First-principles data

[PBE+D3] Ga4As3N [P-43m]: energy of mixing from GaAs and GaN in the F-43m structure = 186.0 meV/atom